First-principles data

Q: What does one-shot HSE06 on r2SCAN+rVV10 orbitals and geometries give for a free-standing (110) film of 3 cation layers cut from non-polar orthorhombic (Pbcn) HfO2 (indexed on a 4.9 × 5.7 × 5.2 Å cell, bare) (remark: not checked against measurements; the k-mesh can miss a band edge)?
A: The electron affinity (from the bulk band edge, mean of both faces) is 1.24 eV.

Task: estimate the one-shot HSE06 on r2SCAN+rVV10 orbitals and geometries result for a substrate-free ZrO2 film 4 cation layers thick, cut parallel to the (101) plane of the tetragonal P42/nmc crystal (3.6 x 3.6 x 5.2 Å reference cell for hkl, uncovered surfaces) (remark: not checked against measurements; the k-mesh can miss a band edge).
Answer: electron affinity (from the bulk band edge, mean of both faces) 2.52 eV

Q: What does r2SCAN+rVV10 give for a substrate-free Hf0.5Zr0.5O2 film 8 cation layers thick, cut parallel to the (100) plane of the tetragonal P42/nmc crystal (Miller indices referred to a 3.6 × 3.6 × 5.2 Å cell, alternating Hf and Zr planes, 3 H2O adsorbed per 37 Å² cell on each surface) (remark: not checked against measurements; it may have no barrier to the lower form; some molecules are loosely bound and turn easily; sensitive to the arrangement of H; only metastable; the k-mesh can miss a band edge)?
A: The electron affinity (from the bulk band edge, mean of both faces) is 1.83 eV.